{"formula": "bare (100) face of TiN", "case": "reaction [C4H3S]* + Mo(CO)6 → [C4H3S]Mo(CO)5* + CO at a full inhibitor layer of thiophene (bound by thiophene → C4H3S* + ½ H2; 3.9 per nm²), 1.78 nm² supercell", "xc": "r2SCAN+rVV10", "Bader charge of the reacting S atom at the transition state [e]": 0.08, "Bader charge of the reacting Mo atom at the transition state [e]": 1.43, "Bader charge of the reacting C atom at the transition state [e]": 1.16}
{"formula": "clean (0001) surface of ruthenium", "case": "reaction CH3S* + H2O → MeSH + OH* at a full inhibitor layer of methanethiol (bound by MeSH → CH3S* + ½ H2; 6.3 per nm²), 1.57 nm² supercell", "xc": "r2SCAN+rVV10", "Bader charge of the reacting S atom at the transition state [e]": -0.05, "Bader charge of the reacting O atom at the transition state [e]": -1.12, "Bader charge of the reacting H atom at the transition state [e]": 0.11}